bare copper(110), reaction HfCl4 → HfCl3* + Cl* at a full inhibitor layer of butanethiol (bound by BuSH → C4H9S* + ½ H2; 5.6 per nm²), less one molecule per cell,, A = 1.08 nm² per cell by optB88-vdW//r2SCAN+rVV10 (remark: not checked against measurements; the inhibitors move aside, over an unknown barrier) → reaction energy (from the separated reactants to the adsorbed products) -1.03 eV
bare molybdenum(110), reaction C8H20NSi* → CH2* + C7H18NSi* at a full inhibitor layer of butyl(dimethylamino)dimethylsilane (bound by SiMe2(nBu)(NMe2) → SiC8H20N* + ½ H2; 2.0 per nm²), A = 1.54 nm² per cell by optB88-vdW//r2SCAN+rVV10 (remark: r2SCAN+rVV10 missed its lab check on layers' densities and losses; the products may lie far above their lowest places) → reaction energy (to the adsorbed products) -0.12 eV
aminated m-HfO2(001) with 3.8 bridging NH2/nm² and 3.8 bridging OH/nm², reaction [C6H6N]* + MoO2Cl2 → Cl* + [C6H6N]MoO2Cl at a full inhibitor layer of aniline (bound by aniline + NH2* → C6H6N* + NH3; 3.8 per nm²), A = 1.06 nm² per cell by r2SCAN+rVV10 (remark: not checked against measurements; the slab has a lower form) → reaction energy (from the separated reactants to the adsorbed products) -0.39 eV, reaction energy (from the separated reactants to the separated products) 0.68 eV
4H-SiC(0001), with one H on each top Si atom, reaction Ru(tmm)(CO)3 → Ru(tmm)(CO)2* + CO (Ru(tmm)(CO)3 = tricarbonyl(trimethylenemethane)ruthenium), 0.98 nm² cell by ωB97M-V//r2SCAN+rVV10 (remark: not checked against measurements; on the hexagonally stacked one of this polytype's two terraces) → reaction energy (from the separated reactants to the adsorbed products) 0.65 eV, reaction energy (from the separated reactants to the separated products) 0.81 eV, desorption energy of the gaseous product 0.15 eV
fluorine-functionalized amorphous Al2O3 at a coverage of 7.2 F/nm², reaction [C6H7N]* + HfCl4 → [C6H7N]·HfCl4 at a full inhibitor layer of aniline (bound by aniline → aniline*; 0.9 per nm²), A = 1.11 nm² per cell by ωB97M-V//r2SCAN+rVV10 (remark: not checked against measurements; one patch of a glass that a learned potential made; the slab has a lower form) → reaction energy (from the separated reactants to the separated products) 1.16 eV
Si0.5Ge0.5(100) with Si-OH and Ge-H on every dimer, zigzagging between the two sides of the row, reaction MoF6 → MoF6* (in which the surface's Si-Ge bond parts), A = 1.22 nm² per cell by optB88-vdW//r2SCAN+rVV10 (remark: not checked against measurements; one random arrangement of the alloy; other bonds change too; the path was followed in a higher electronic state) → reaction energy (from the separated reactants to the adsorbed products) -1.75 eV
bare tungsten(110), reaction Mo(cht)(CO)3 → C10H7MoO3* + H* (by C-H scission; Mo(cht)(CO)3 = tricarbonyl(cycloheptatriene)molybdenum) at a full inhibitor layer of aniline (bound by aniline → C6H6N* + ½ H2; 2.7 per nm²), A = 1.48 nm² per cell by r2SCAN+rVV10 (remark: not checked against measurements) → reaction energy (from the separated reactants to the adsorbed products) -0.04 eV
methylated amorphous SiO2 with 2.8 Si-CH3/nm² and 1.4 OH/nm² (model of SiOCH), reaction C7H5O2* + H* → C6H6 + CO2* at a full inhibitor layer of benzoic acid (bound by PhCOOH + OH* → C7H5O2* + H2O; 0.7 per nm²), A = 1.45 nm² per cell by r2SCAN+rVV10 (remark: this method missed its lab check on layers' densities and losses; one patch of a glass that a learned potential made; the slab may have a lower form) → reaction energy (to the separated products) 2.47 eV
bare TiN(100), reaction C4H11O3Si* + H2 → Si(nBu)(OH)3 + H* at a full inhibitor layer of butyltrihydroxysilane (bound by Si(nBu)(OH)3 → SiC4H11O3* + ½ H2; 5.6 per nm²), 1.78 nm² cell by optB88-vdW//r2SCAN+rVV10 (remark: r2SCAN+rVV10 missed its lab check on layers' densities and losses) → reaction energy (from the separated reactants to the adsorbed products) 2.46 eV, reaction energy (from the separated reactants to the separated products) 3.02 eV, desorption energy of the gaseous product 0.57 eV
bare ruthenium(0001), reaction HfCp2Me2 → C12H15Hf* + H* (by C-H scission; HfCp2Me2 = bis(cyclopentadienyl)dimethylhafnium) at a full inhibitor layer of (dimethylamino)trimethylsilane (bound by SiMe3(NMe2) → SiC5H14N* + ½ H2; 1.9 per nm²), less one molecule per cell,, A = 1.57 nm² per cell by optB88-vdW//r2SCAN+rVV10 (remark: not checked against measurements; no path to this product was searched; the inhibitors move aside, over an unknown barrier) → reaction energy (from the separated reactants to the adsorbed products) -1.83 eV
amorphous MoO3 with 4.1 × 10¹⁴ OH/cm² (model of Mo native oxide), reaction O-H* + Ru(EtCp)2 → O-Ru(EtCp)* + EtCpH (Ru(EtCp)2 = bis(ethylcyclopentadienyl)ruthenium) at a full inhibitor layer of butanethiol (bound by BuSH + OH* → C4H9S* + H2O; 4.1 per nm²), less one molecule per cell,, A = 1.46 nm² per cell by HSE06-D3(BJ)//r2SCAN+rVV10 (remark: not checked against measurements; one patch of a glass that a learned potential made; other bonds change too) → reaction energy (from the separated reactants to the separated products) 0.41 eV
GaN(0001) with 0.75 ML OH + 0.25 ML H2O on the surface Ga atoms, reaction O-H* + Hf(NMe2)4 → O-Hf(NMe2)3* + HNMe2 (with further changes of bonds; Hf(NMe2)4 = tetrakis(dimethylamido)hafnium), A = 1.05 nm² per cell by optB88-vdW//r2SCAN+rVV10 (remark: not checked against measurements; other bonds change too; the gaseous product is hardly bound there; the polar slab has an unscreened field; the slab has a lower form) → reaction energy (from the separated reactants to the adsorbed products) -2.47 eV
clean TiSi2(001) with the C54 structure, reaction MoCl5 → MoCl4* + Cl* at a full inhibitor layer of ethanol (bound by EtOH → C2H5O* + H*; 5.1 per nm²), A = 1.57 nm² per cell by r2SCAN+rVV10 (remark: not checked against measurements; the inhibitors move aside, over an unknown barrier; the slab has a lower form) → reaction energy (from the separated reactants to the adsorbed products) -2.24 eV
amorphous TiO2 surface with 4.1 OH groups per nm² after chemisorption of Mo(C6H6)2 as Mo(C6H6)* with elimination of C6H6, reaction Mo(C6H6)* + H2 → MoH(C6H6)* + H* (with that H on an atom that held the fragment), A = 1.46 nm² per cell by r2SCAN+rVV10 (remark: not checked against measurements; one patch of a glass that a learned potential made; the precursor's own reaction is doubtful; the reference surface relaxed to a lower form) → reaction energy (from the separated reactants to the adsorbed products) 0.48 eV
bare cobalt(0001), reaction CoCp(CO)2 → Co(CO)2* + C5H5* (CoCp(CO)2 = dicarbonyl(cyclopentadienyl)cobalt) at a full inhibitor layer of (dimethylamino)trimethylsilane (bound by SiMe3(NMe2) → SiC5H14N* + ½ H2; 2.0 per nm²), less one molecule per cell,, A = 1.47 nm² per cell by optB88-vdW//r2SCAN+rVV10 (remark: not checked against measurements; other bonds change too) → reaction energy (from the separated reactants to the adsorbed products) -2.38 eV
AlN(0001), with NH2 on three in four of the top Al atoms and NH3 on the rest, carrying the product of N-H* + MoCp2H2 → N-MoH2(C5H5)* + CpH, reaction MoH2(C5H5)* + H2 → MoH3* + CpH, A = 1.00 nm² per cell by optB88-vdW//r2SCAN+rVV10 (remark: not checked against measurements; the polar slab has an unscreened field; the precursor's own reaction is doubtful) → reaction energy (from the separated reactants to the adsorbed products) -0.06 eV, reaction energy (from the separated reactants to the separated products) 2.46 eV, desorption energy of the gaseous product 2.52 eV